Calculations on MoO8W2 (space group No. 38) with HSE06 hybrid DFT yield a density of states N(E) averaged over approximately E_F ± 0.4 eV of 0.148 states/eV per atom.